| Formula | Space group | System | Theory | Remark | Result |
|---|---|---|---|---|---|
| K4BaU3O12 | Im-3m, #229 | Pu_U, on 1 of 6 sublattice sites | r2SCAN | - | net μ_spin per cell 2 Bohr magnetons; largest on-site spin moment 1.876 Bohr magnetons |
| Zr5Al3 | I4/mcm, #140 | (1 0 1) surface plane, thickness t = 12.0 Å | r2SCAN+SOC | doubtful: it includes the strain energy of another functional's geometry | surface formation energy 1.77 J/m² |
| Y2Pt | Pnma, #62 | - | r2SCAN+D3(BJ)-ATM | - | DOS near E_F (about ±0.4 eV) 0.889 states/eV per atom |
| SiBi3O7 | C2221 | - | MVS | - | DOS near E_F (about ±0.4 eV) 0.255 states/eV per atom |
| NiAuAgIn2 | P3m1 | (11-20) surface, 4.4 Å film | PBEsol | doubtful | DOS near E_F (about ±0.2 eV) 0.550 states/eV per atom |
| TaCr2S6 | P-31m, #162 | - | PBEsol+DMFT | - | highest long-lived on-site d-electron moment in the paramagnetic (PM) phase 2.712 Bohr magnetons; max. instantaneous d moment 3.046 Bohr magnetons |
| MgZn2Te3 | I-4m2, #119 | (1 0 0) surface plane, thickness t = 4.4 Å | PBEsol | - | E_vac − E_VBM 5.51 eV |
| RbRuF6 | R-3m, #166 | (11-20) surface plane, thickness t = 7.8 Å | PBEsol | - | E_vac − E_VBM 7.76 eV |
| ordered Mg2Si0.25Sn0.75 | - | (111)-oriented film, thickness ~12 Å, Zn replacing the outermost Mg atoms | HISS+SOC | - | E_vac − E_VBM 4.56 eV |
| SrZrPd2 | P4/mmm, #123 | - | r2SCAN+SOC | - | DOS near E_F (about ±0.2 eV) 0.591 states/eV per atom; average v_F 4.278 10⁵ m/s |
| Rb2Ag2GeS4 | C2/c, #15 | Ca_Ag (site 1 of 2), on 1 of 8 sublattice sites | optPBE-vdW | - | calculated max. energy gap near E_F 1.020 eV; calculated occupied-unoccupied gap 0.000 eV |
| HfFePtAl | F-43m, #216 | - | PBEsol | - | DOS near E_F (about ±0.4 eV) 0.512 states/eV per atom; spin polarization around the Fermi energy 40.37 %; largest on-site spin moment 1.077 Bohr magnetons |
| CaZnSiGeN4 | I-4, #82 | - | HSE06 | - | calculated energy gap 3.63 eV |
| BaMgPt2In | I-4m2, #119 | - | PET-OMat-S (machine-learned potential) | - | G_VRH 22.45 GPa; Young's modulus (Voigt–Reuss–Hill average) 60.83 GPa; elastic constant C11 90.55 GPa; elastic constant C12 49.13 GPa; elastic constant C13 62.46 GPa; elastic constant C33 108.0 GPa |
| Au7AgSn2Sb2 | C2/m | neutral Sb vacancy, 24-atom cell | r2SCAN | - | DOS near E_F (about ±0.4 eV) 0.356 states/eV per atom |
| BaInP | Pnma, #62 | - | sX-LDA | - | calculated energy gap 0.00 eV |
| BaCaZnTe3 | Cmcm, #63 | V_Ba⁰, 36-atom simulation cell, with respect to the elemental phases | r2SCAN | - | defect formation enthalpy ΔH_f 6.08 eV |
| In5AlP3As3 | P1, #1 | P_i⁰, 24-atom simulation cell, with respect to the elemental phases | TM | doubtful: it includes the strain energy of another functional's geometry | defect formation enthalpy ΔH_f 1.93 eV |
| BaAgSbSe3 | P2_1/m, #11 | - | MACE-MPA-0 (machine-learned potential) | without LO-TO splitting | ω_max(Γ) 172 cm-1 |
| RuAl2 | Fddd | (010) surface, 12.0 Å film | HSE03 | doubtful: it includes the strain energy of another functional's geometry | surface formation energy 2.66 J/m² |
| HfAuN | I4/mmm, #139 | - | PBEsol | - | DOS near E_F (about ±0.2 eV) 0.227 states/eV per atom |
| MgZrPd2 | Fm-3m, #225 | (1 1 0) surface plane, thickness t = 9.2 Å | PBEsol | doubtful | DOS near E_F (about ±0.2 eV) 0.696 states/eV per atom |
| Ga4Al3As7 | Imm2, #44 | Al_i⁰, 28-atom simulation cell, with respect to the elemental phases | PET-OMat-S (machine-learned potential) | - | defect formation enthalpy ΔH_f 2.67 eV |
| ordered Cd0.5Zn0.5Te | P3m1, #156 | Hg_Zn, on 1 of 9 sublattice sites | HSE06 | - | calculated max. energy gap near E_F 1.484 eV; calculated occupied-unoccupied gap 1.484 eV |